With DFT-PBEsol, we obtain for orthorhombic sodium selenate (Cmcm) a computed electronic band gap of 3.33 eV. With hybrid DFT (HSE06), we obtain for hexagonal YSn3N4 (P6_3/mmc) an average DOS within approximately ±0.4 eV of the Fermi level of 0.066 states/eV per atom.